Simulation summary

When a P dopant on a S site (site 4 of 6) in S₆Sb₃Sc (P2₁/m) (sublattice concentration 1/24) is calculated with r²SCAN+D3(BJ)+SOC (remark: doubtful: it includes the strain energy of another functional's geometry), the substitutional energy is 2.18 eV.